First-principles data

compound	case	functional	integrated spin density summed over all Hf sites [electrons]	integrated spin density summed over all O sites [electrons]	integrated spin density summed over all Si sites [electrons]	integrated spin density summed over all Zr sites [electrons]
baddeleyite-type HfO$_{2}$	Zr$_{Hf}$-Si$_{Hf}$ pair, charge -1, spin 1/2, about C1 symmetry	PBEsol on HSE06 geometries	0.06	0.37	0.56	0.01